Calculated properties

formula, space group, system, functional, volume [Å³ per atom]
La₂IrO₅, "I4/m, no. 87", (100)-plane biaxial strain: -1.6%, r²SCAN, 14